crystal  symmetry  system  functional  remark  result
linzhiite (iron disilicide)  -  Be_Fe center, substituted fraction x = 1/8  DFT-LDA  -  near-Fermi-level density of states (DOS, window half-width ≈ 0.4 eV) 0.408 states/eV per atom
silver aluminium sulfide (AgAlS2)  P3m1, #156  Li_Ag center, substituted fraction x = 1/9  HSE06 hybrid DFT  -  substitutional energy -1.95 eV
ThPtAl  P31m, #157  V_Pt^× center (9-fold site), supercell size: 54 atoms, reference: pure elements  r2SCAN+SOC  doubtful: it includes the strain energy of another functional's geometry  defect formation energy 3.57 eV
CaLa2ZrO6  P21/c, #14  (0 1 0) surface, film thickness 9.0 Å  SG4  -  electron affinity χ 1.79 eV